Computed values

reactant complex of the gas-phase ligand exchange Pt(MeCp)(CH3)3 + AlI3 → Pt(MeCp)(CH3)2I + Al(CH3)I2, singlet by PBE0-D3(BJ)//ωB97X-D3(BJ) (remark: not checked against measurements) -> enthalpy at 298 K relative to the separated reactants -107.4 kJ/mol